DFT results

Task: estimate the hybrid DFT (HSE06) result for Au4Cu2Ga (I4/mmm) (remark: doubtful: it includes the strain energy of another functional's geometry).
Answer: ΔEf -0.1 eV atom⁻¹

Q: What does hybrid DFT (HSE06) give for CsMgTlF4 (No. 107)?
A: The ΔEf is -2.9 eV atom⁻¹.

Task: estimate the DFT (r2SCAN) result for Sr2PtZn (No. 38).
Answer: ΔEf -0.6 eV atom⁻¹

Task: estimate the DFT (LDA) result for MgTlInCl4 (No. 8) (remark: doubtful: it includes the strain energy of another functional's geometry).
Answer: ΔEf -1.4 eV atom⁻¹

Task: estimate the r2SCAN+SOC result for Ti3TaN (No. 221).
Answer: ΔEf -0.8 eV atom⁻¹

Task: estimate the r2SCAN+rVV10 result for Mo3WSSe7 (No. 6).
Answer: ΔEf -0.8 eV atom⁻¹

Task: estimate the DFT (LDA) result for MgSc2Sn (No. 123).
Answer: ΔEf -0.5 eV atom⁻¹

Q: What does DFT-PBEsol give for BaPt3B2 (P6/mmm)?
A: The ΔEf is -0.4 eV atom⁻¹.

Task: estimate the DFT (LDA) result for CsZnTlF4 (No. 107).
Answer: ΔEf -2.6 eV atom⁻¹

Q: What does hybrid DFT (HSE06) give for Y2CuPd (Fm-3m) (remark: doubtful: it includes the strain energy of another functional's geometry)?
A: The ΔEf is -0.6 eV atom⁻¹.

Q: What does PET-OMat-S (machine-learned potential) give for MnRe3Ga4Si4 (No. 107)?
A: The ΔEf is -0.3 eV atom⁻¹.

Q: What does DFT (LDA) give for Cs2RbRhF6 (No. 148)?
A: The ΔEf is -2.6 eV atom⁻¹.

Q: What does RPA@r2SCAN give for TiMoSe4 (No. 187)?
A: The ΔEf is -0.9 eV atom⁻¹.

Task: estimate the DFT-PBEsol result for β′-Ni2TiAl.
Answer: ΔEf -0.6 eV atom⁻¹

Q: What does DFT (LDA) give for Au2AgPdIn2 (C2) (remark: doubtful: it includes the strain energy of another functional's geometry)?
A: The ΔEf is -0.2 eV atom⁻¹.

Q: What does LAK give for In2PtAg (No. 123) (remark: doubtful: it includes the strain energy of another functional's geometry)?
A: The ΔEf is -0.2 eV atom⁻¹.